DFT results

crystal & symmetry & system & theory & remark & surface energy [J m⁻²] \\
\hline
Pd$_{2}$PtGe$_{2}$(010) slab & Cmc2$_{1}$ & 13.6 Å film & DFT (PBEsol) & - & 1.15 \\
Ti$_{2}$CoCu(110) slab & P4mm & 8.6 Å film & r2SCAN meta-GGA & doubtful & 1.98 \\
MgHgS2 & Pna21 & (100) surface, 3.5 Å film & SevenNet-0 (machine-learned potential) & - & 0.23 \\
Fe4GaAl5 & P4/mmm & (110) surface, 4.1 Å film & SevenNet-0 (machine-learned potential) & - & 1.62 \\
PbB$_{2}$Se$_{4}$(100) slab & I422 & 14.8 Å film & DFT (PBEsol) & - & 0.24 \\
HfAu$_{5}$(100) slab & C2/m & 8.8 Å film & BEEF-vdW & doubtful: it includes the strain energy of another functional's geometry & 0.92 \\
Y$_{3}$RhGa$_{3}$Sn$_{2}$(10-10) slab & P-62m & 6.2 Å film & PET-MAD-S 1.6 (machine-learned potential) & - & 1.06 \\
V$_{3}$Al(010) slab & Cmmm & 6.4 Å film & WC & doubtful: it includes the strain energy of another functional's geometry & 2.15 \\
HfZrCTe(11-20) slab & P-3m1 & 7.0 Å film & HSE06 hybrid DFT & doubtful: it includes the strain energy of another functional's geometry & 1.73 \\
RbCaCO3F & P-6m2 & (11-20) surface, 12.8 Å film & r2SCAN meta-GGA & - & 0.49 \\
PtAu5Ag4 & P4/mmm & (110) surface, 8.1 Å film & DFT-LDA & doubtful: it includes the strain energy of another functional's geometry & 1.70 \\
Mg5In & Amm2 & (100) surface, 6.5 Å film & DFT (PBEsol) & - & 0.77 \\
K$_{2}$HgSeTe(100) slab & P2$_{1}$/m & 15.9 Å film & DFT (PBEsol) & - & 0.10 \\
TiPt$_{2}$Al$_{4}$(10-11) slab & R-3m & 10.9 Å film & PET-OMat-S (machine-learned potential) & - & 1.68 \\
(101) Ga$_{4}$Mn$_{2}$Y surface & I4/mmm & 4.0-Å-thick slab & HSEsol & doubtful: it includes the strain energy of another functional's geometry & 1.04 \\
Ti$_{3}$Co$_{2}$Cu(10-10) slab & P-3m1 & 7.2 Å film & EAM (force field) & - & 1.85 \\